Calculated properties

Calculations on ordered Hf0.5Zr0.5O2 in Pc, no. 7 with r2SCAN meta-GGA yield a shortest O–neighbor distance in the first coordination shell of 2.038 angstrom and a distance from oxygen to the furthest atom in its first coordination sphere of 2.258 angstrom.

Calculations on TaVO5 in Pm, no. 6 with r2SCAN meta-GGA (remark: doubtful) yield a shortest O–neighbor distance in the first coordination shell of 1.655 angstrom and a distance from oxygen to the furthest atom in its first coordination sphere of 2.184 angstrom.

With DFT (PBEsol), we obtain for ordered Sn0.5Ge0.25Si0.25O2 in C2, no. 5 a shortest O–neighbor distance in the first coordination shell of 1.638 angstrom and a distance from oxygen to the furthest atom in its first coordination sphere of 1.966 angstrom.

Calculations on NaCrO2 in C2/m, no. 12 with DFT (PBEsol) yield a shortest O–neighbor distance in the first coordination shell of 2.003 angstrom and a distance from oxygen to the furthest atom in its first coordination sphere of 2.003 angstrom.

Calculations on CsLuC2O6 in C2/c with DFT (PBEsol) yield a shortest O–neighbor distance in the first coordination shell of 1.290 angstrom and a distance from oxygen to the furthest atom in its first coordination sphere of 1.294 angstrom.

Calculations on Na6SnWO8 in P2, no. 3 with DFT (PBEsol) yield a shortest O–neighbor distance in the first coordination shell of 1.846 angstrom and a distance from oxygen to the furthest atom in its first coordination sphere of 2.388 angstrom.

Calculations on ordered Ba0.5Sr0.5TiO3 in I4mm, no. 107 (uniaxial [100] strain of +4.5%) with DFT (PBEsol) (remark: doubtful) yield a shortest O–neighbor distance in the first coordination shell of 1.899 angstrom and a distance from oxygen to the furthest atom in its first coordination sphere of 2.004 angstrom.

With DFT (PBEsol), we obtain for WReO6 in P4/mmm, no. 123 (remark: doubtful) a shortest O–neighbor distance in the first coordination shell of 1.879 angstrom.

Calculations on Cd2Sc2InGaO8 in C2/m with DFT (PBE) yield a shortest O–neighbor distance in the first coordination shell of 2.049 angstrom and a distance from oxygen to the furthest atom in its first coordination sphere of 2.226 angstrom.

Calculations on ordered Sn0.25Ge0.25Si0.5O2 in Pm, no. 6 with DFT (PBEsol) yield a shortest O–neighbor distance in the first coordination shell of 1.780 angstrom and a distance from oxygen to the furthest atom in its first coordination sphere of 2.088 angstrom.

With DFT (PBEsol), we obtain for Zn3GeO4 in Cm, no. 8 (remark: doubtful) a shortest O–neighbor distance in the first coordination shell of 1.870 angstrom and a distance from oxygen to the furthest atom in its first coordination sphere of 2.154 angstrom.

With DFT (PBEsol), we obtain for ordered CsO3I0.5Br0.5 in Cm, no. 8 a shortest O–neighbor distance in the first coordination shell of 1.678 angstrom and a distance from oxygen to the furthest atom in its first coordination sphere of 1.833 angstrom.

Calculations on GeSi2O6 in C2, no. 5 with DFT (PBEsol) yield a shortest O–neighbor distance in the first coordination shell of 1.623 angstrom and a distance from oxygen to the furthest atom in its first coordination sphere of 1.745 angstrom.

With DFT (PBEsol), we obtain for ordered Hf0.25Zr0.25Ti0.5O2 in Pm, no. 6 a shortest O–neighbor distance in the first coordination shell of 1.898 angstrom and a distance from oxygen to the furthest atom in its first coordination sphere of 2.275 angstrom.

With DFT-LDA, we obtain for Pb3SnTi2O9 in Cm a shortest O–neighbor distance in the first coordination shell of 1.807 angstrom and a distance from oxygen to the furthest atom in its first coordination sphere of 2.094 angstrom.

With DFT (PBEsol), we obtain for ordered Hf0.25Zr0.5Ti0.25O2 in P2, no. 3 a shortest O–neighbor distance in the first coordination shell of 1.952 angstrom and a distance from oxygen to the furthest atom in its first coordination sphere of 2.155 angstrom.